Computed values

r2SCAN+rVV10 shifted to the HSE06 gap predicts that CdAl2Te3Se (P1) has a refractive index at 589 nm (at 21° from c) of 2.83, a refractive index at 589 nm (at 37° from a) of 2.84 and a refractive index at 589 nm (at 48° from b) of 2.88.

r²SCAN predicts that Cr3PdB3 (Cmcm) has a field gradient Vzz (Pd) of 6.48 ×10²¹ V/m², a field gradient's asymmetry (Pd) of 0.64, a quadrupole coupling size (Pd) of 103 MHz and a highest NQR line (Pd) of 29.0 MHz.

r2SCAN shifted to the HSE06 gap gives tristrontium dinitride (Ia-3) a refractive index at long wavelengths of 2.40, an electronic permittivity of 5.74, a refractive index at 589 nm of 2.84, an onset of direct absorption at 1 per μm of 2.01 eV, a calculated onset above band gap of 0.81 eV and an onset of direct absorption at 10 per μm of 2.70 eV.

r²SCAN predicts that zinc tin trioxide (R-3c) has an elastic constant (C11) of 361 GPa, an elastic constant (C12) of 172 GPa, an elastic constant (C13) of 123 GPa, an elastic constant (C33) of 233 GPa, an elastic constant (C44) of 86.9 GPa and an elastic constant (C14) of -3.9 GPa.

r²SCAN predicts that Sc8Ga2Al (Immm) has a volume of 21.6 Å³ per atom.

r²SCAN gives Ti3PO (Cmcm) an interband ε2 (0.5 eV) of 53, an interband ε2 (0.75 eV) of 45, an interband ε2 (1 eV) of 43, an interband ε2 (1.25 eV) of 31, an interband ε2 (1.5 eV) of 25 and an interband ε2 (2 eV) of 24.

r²SCAN predicts that Ni4GaSi (Pmc21) has a plasma frequency of 2.89 eV, a rms Fermi velocity of 3.17 ×10⁵ m/s, a resistivity times mean free path of 20.1 ×10⁻¹⁶ Ω m², a lowest plasma frequency of 2.42 eV, a highest plasma frequency of 3.60 eV and a resistivity times mean free path along best axis of 13.2 ×10⁻¹⁶ Ω m².

r²SCAN gives orthorhombic KCdF3 (Pnma) a mean Bader basin volume (K) of 19.2 Å³, a mean Bader basin volume (Cd) of 14.1 Å³ and a mean Bader basin volume (F) of 15.8 Å³.

r²SCAN predicts that Mg2AuBi (P4/mmm) has an interband ε2 (3 eV) of 9.8 and an interband ε2 (5 eV) of 3.5.

r²SCAN gives HfRhPtAu (I-4m2) a mean interband ε2 from 800 to 2500 nm of 25.

r²SCAN gives CoTa3S6 (P6322) a states at the Fermi level per eV per atom of its element (Co 3d) of 0.38, a states at the Fermi level per eV per atom of its element (Ta 5d) of 0.65 and a states at the Fermi level per eV per atom of its element (S 3p) of 0.11.

r2SCAN+rVV10 gives RbTlSnS3 (Cmcm) a nearest neighbours (Sn–S) of 2.34 Å, a nearest neighbours (Rb–S) of 3.32 Å and a nearest neighbours (Tl–S) of 3.32 Å.

r²SCAN predicts that Ba2MnN3 (Cmce) has a mean Bader basin volume (Ba) of 24.7 Å³, a mean Bader basin volume (Mn) of 8.4 Å³ and a mean Bader basin volume (N) of 16.4 Å³.

r²SCAN gives the 119Sn Mössbauer resonance in iron monostannide (Pmma) a mean isomer shift against CaSnO3 or SnO2 of 2.23 mm/s.

r²SCAN gives Ni6CuGa3 (P21/m) a field gradient Vzz (Cu) of 1.60 ×10²¹ V/m², a field gradient's asymmetry (Cu) of 0.01, a quadrupole coupling size (Cu) of 8.52 MHz and a highest NQR line (Cu) of 4.26 MHz.

r²SCAN gives ZrNi4Ir (F-43m) a wavelength (dip in reflectance) of 420 nm and a reflectance (dip in reflectance) of 50 %.

r²SCAN predicts that KPb2 (P63/mmc) has a colour CIELAB (L*) of 85, a colour CIELAB (a*) of 0.00, a colour CIELAB (b*) of 8 and a colour CIELAB (C*) of 8.

r²SCAN gives ZrNi2Al5 (I4/mmm) a formation energy of -0.62 eV per atom.

r²SCAN gives Ca3AgGa2 (Cmmm) an interband ε2 (0.5 eV) of 35, an interband ε2 (0.75 eV) of 28, an interband ε2 (1 eV) of 19, an interband ε2 (1.25 eV) of 14, an interband ε2 (1.5 eV) of 11 and an interband ε2 (2 eV) of 8.1.

r²SCAN predicts that HfZrAg4 (P4/mmm) has a states at Fermi level with spin-orbit coupling of 0.31 per eV per atom.

r2SCAN+rVV10 shifted to the HSE06 gap gives Ga2GeBr8 (C2/m) a refractive index at long wavelengths of 2.00, an electronic permittivity of 4.01, a refractive index at 589 nm of 2.08, a birefringence at long wavelengths of 0.100, a birefringence at 589 nm of 0.118 and a Abbe number of 18.

r2SCAN+rVV10 gives LiAgMgBr4 (Imma) a hole mass (along b) of 0.90 m_e, a hole mass (along c) of 1.9 m_e and a hole mass (along a) of 4.0 m_e.

r²SCAN gives CaMgAgZn (F-43m) a mean Bader charge (Ca) of 1.32 e, a mean Bader charge (Mg) of 1.39 e, a mean Bader charge (Ag) of -1.50 e and a mean Bader charge (Zn) of -1.22 e.

r²SCAN predicts that Pd2PtB (Imm2) has a plasma frequency of 5.55 eV, a rms Fermi velocity of 6.55 ×10⁵ m/s, a resistivity times mean free path of 11.2 ×10⁻¹⁶ Ω m², a lowest plasma frequency of 5.01 eV, a highest plasma frequency of 6.18 eV and a resistivity times mean free path along best axis of 9.60 ×10⁻¹⁶ Ω m².

r²SCAN gives Rb2CuRhF6 (Fm-3m) a mean Bader charge (Rb) of 0.91 e, a mean Bader charge (Cu) of 1.09 e, a mean Bader charge (Rh) of 1.47 e and a mean Bader charge (F) of -0.73 e.

r²SCAN predicts that W3Al (Pm-3n) has an absorption of a small sphere in water (400 to 700 nm) of 9.1 μm²/μm³ and an absorption of a small sphere in water (700 to 1350 nm) of 3.7 μm²/μm³.

r²SCAN gives CePdCd (P-62m) an electrons per atom (filled shells, Cd 4d) of 9.9 and a band centre from the Fermi level (filled shells, Cd 4d) of -8.99 eV.

r²SCAN gives K7Cu3O8 (P-1) a hole mass (along [1−10]) of 8.3 m_e and a hole mass (at 16° from [101]) of 19 m_e.

r²SCAN gives CuAu6Zn2 (P42/mnm) a states at Fermi level with spin-orbit coupling of 0.27 per eV per atom.

r²SCAN gives Mg3Ag4Ga (R-3m) a states at the Fermi level of 0.24 per eV per atom.

r²SCAN gives Cu2IrGa (F-43m) a permittivity at 633 nm (ε1) of -6.9 and a permittivity at 633 nm (ε2) of 17.

r2SCAN+U+rVV10 predicts that HgMnF2 (R-3m) has a sizes of spin moments (with spin-orbit coupling, Mn) of 4.28 μB and a net spin moment (with spin-orbit coupling) of 5.00 μB per formula unit.